DFT results

Calculations on potarite (HgPd) (strained +3% in shear between [100] and [001]) with MACE-MPA-0 (machine-learned potential) (remark: without LO-TO splitting) yield a highest optical phonon frequency at Γ of 145 cm⁻¹.
Calculations on monoclinic Br₈C₁₀ [P2₁/c] with PET-MAD-S 1.6+D3(BJ) (machine-learned potential) (remark: without LO-TO splitting) yield a highest optical phonon frequency at Γ of 1511 cm⁻¹.
Calculations on RuPtAgAl [F-43m] with rVV10 (remark: without LO-TO splitting) yield a highest optical phonon frequency at Γ of 210 cm⁻¹.
Calculations on tetragonal GaNi₉Sc₂ [P4/mmm] with PBEsol (remark: without LO-TO splitting) yield a highest optical phonon frequency at Γ of 288 cm⁻¹.
Calculations on tetragonal Mo₅Nb₂ [I4/mmm] with PBEsol (remark: without LO-TO splitting) yield a highest optical phonon frequency at Γ of 258 cm⁻¹.
Calculations on Cs2UI6 [P-3m1] with PET-OMat-S (machine-learned potential) (remark: without LO-TO splitting) yield a highest optical phonon frequency at Γ of 142 cm⁻¹.
Calculations on tetragonal CrGaNi₂ [P4/mmm] with MACE-MPA-0 (machine-learned potential) (remark: without LO-TO splitting) yield a highest optical phonon frequency at Γ of 232 cm⁻¹.
With SevenNet-0 (machine-learned potential), we obtain for monoclinic GeSe₃Y₄ [P2/c] (remark: without LO-TO splitting) a highest optical phonon frequency at Γ of 212 cm⁻¹.
Calculations on HfPdFeGa [F-43m] with MACE-MPA-0 (machine-learned potential) (remark: not the ground state; without LO-TO splitting) yield a highest optical phonon frequency at Γ of 155 cm⁻¹.
Calculations on tetragonal As₄BeSn₂Zn [I4̄2m] with MACE-MPA-0 (machine-learned potential) (remark: without LO-TO splitting) yield a highest optical phonon frequency at Γ of 485 cm⁻¹.
Calculations on tetragonal CuGaPd₂ [P4/mmm] with WC (remark: without LO-TO splitting) yield a highest optical phonon frequency at Γ of 228 cm⁻¹.
With HISS, we obtain for MoPt7 [P-6m2] (remark: without LO-TO splitting) a highest optical phonon frequency at Γ of 204 cm⁻¹.
With MACE-MPA-0 (machine-learned potential), we obtain for Al3LuSc2O9 [P3m1] (remark: without LO-TO splitting) a highest optical phonon frequency at Γ of 818 cm⁻¹.
With PET-OMat-S (machine-learned potential), we obtain for TaPt2Al2Ge [I4/mmm] (remark: without LO-TO splitting) a highest optical phonon frequency at Γ of 323 cm⁻¹.
With rVV10, we obtain for Hf2WV2Se10 [P-3m1] (remark: without LO-TO splitting) a highest optical phonon frequency at Γ of 267 cm⁻¹.
With PBEsol, we obtain for monoclinic AgCuRu₆ [C2/m] (remark: without LO-TO splitting) a highest optical phonon frequency at Γ of 233 cm⁻¹.